- CaInCl3 (Cmcm): r2SCAN+rVV10 unit-cell parameter a 4.033 Å, lattice constant b 13.26 Å, unit-cell edge length c 10.33 Å
- LaAgO (P4/nmm), Au on the Ag site, 1-in-8 replacement: r2SCAN unit-cell parameter a 4.046 Å, unit-cell edge length c 7.783 Å, average nearest-neighbor distance at the 5-coordinate dopant site 3.111 Å, relative change in mean atomic volume -0.656 %